First-principles data

compound; symmetry; system; functional; remark; result
ScAl₂(11-20) surface; P6/mmm; 13.4 Å film; LDA; -; N(E) within ~0.2 eV of E_F 0.534 states/eV per atom
MgMnZn6; Amm2; (010) surface, 8.3 Å film; r2SCAN; doubtful; work function 3.93 eV
TlIn₄I₅; R-3m; -; r2SCAN; -; "length of lattice vector a 4.945 Å; cell length c 60.52 Å"
Pt2CuIn; I4/mmm; (100) surface, 8.1 Å film; BLYP; -; N(E) within ~0.2 eV of E_F 0.419 states/eV per atom